First-principles data

Formula, Symmetry, Case, Method, Remark, Result
Ba8Bi5Te, "I-4, no. 82", "neutral antisite Te on the Bi sublattice (site 2 of 2), 28-atom cell", HISS, "doubtful: the average over energy may be far from the value at the Fermi level itself, and can even change the other way", density of states within about 0.4 eV of the Fermi energy 0.486 states/eV per atom
(10-10) O8SiSrV2 surface, "P-3, no. 147", 4.6 Å film, r²SCAN, -, surface energy σ 0.9 J/m²